Simulation summary

Crystal & Symmetry & Functional & Refractive index at 589 nm (nearly perpendicular to the ab plane) & Refractive index at 589 nm (at 6° from a) & Refractive index at 589 nm (along b) \\
\hline
Rb3AcPu2S6 & C2/m & r2SCAN+rVV10 shifted to the HSE06 gap & 2.03 & 2.22 & 2.25 \\